Computed values

Sc4Ir2Cu3 in P-3m1 was studied in r²SCAN, where its nearest-neighbour spacing d(Cu–Cu) equals 2.59 angstrom, its shortest Ir–Cu bond length equals 2.67 angstrom, its shortest Sc–Ir bond length equals 2.71 angstrom and its shortest Sc–Cu bond length equals 2.73 angstrom. Pu2CoHgO8 in Cmmm was studied in r²SCAN+U, where its shortest Pu–O bond length equals 1.85 angstrom, its shortest Co–O bond length equals 1.94 angstrom and its shortest Hg–O bond length equals 2.04 angstrom.